Computed values

CInNbTa [P-3m1, No. 164] by r2SCAN+SOC => atomic volume 15.7 Å^3/atom